Computed values

Compound	Space group	System	Functional	E$_{vac}$ − E$_{F}$ [eV]
ErNiSn4	Cmmm	(150) surface, no spin	r2SCAN	4.32